Q: What does r²SCAN give for UCaBa2O6 in C2/m?
A: The mean atomic volume is 16.4 A^3/atom.

Task: estimate the r²SCAN result for ullmannite-type PdSbS in P213.
Answer: wavelength of the reflectance dip 530 nm and reflectance at the dip minimum 36 %